Computed values

rhombohedral Zr2NbMo3 in R-3m, no. 166 was studied in PBEsol, where its bulk modulus equals 187 GPa. Within PBEsol, In7NSb6 in R3m is found to have a formation energy of 0.10 eV per atom. Within MS0, rhombohedral W3VCrN5 in R3m, no. 160 (remark: not the ground state) is found to have a magnetic moment of 0.48 μB per atom. Within r²SCAN, triclinic CaMn2NbO6 in P1, no. 1 is found to have a hole mass (harmonic mean over directions) of 2.155 m_e, a shear modulus (Hill average) of 56.37 GPa, a Young's modulus (Hill average) of 149.0 GPa, a largest spin moment on one atom of 4.216 μB, a Poisson's ratio (Hill average) of 0.322 and a longitudinal speed of sound in a polycrystal of 6.720 km/s.